Simulation summary

clean (111) facet of Cu, reaction Ru(EtCp)2 → C14H17Ru* + H* (by C-H scission; Ru(EtCp)2 = bis(ethylcyclopentadienyl)ruthenium) at a full inhibitor layer of butyltrihydroxysilane (bound by Si(nBu)(OH)3 → SiC4H11O3* + ½ H2; 5.4 per nm²), less one molecule per cell,, simulation cell cross-section 1.48 nm² by r2SCAN+rVV10 (remark: an unconfirmed saddle; the inhibitors move aside, over an unknown barrier; the reference layer relaxed to a lower form) => Bader partial charge on the reacting Cu atom in the transition-state structure 0.20 e, Bader partial charge on the reacting C atom in the transition-state structure -0.19 e, Bader partial charge on the reacting H atom in the transition-state structure -0.17 e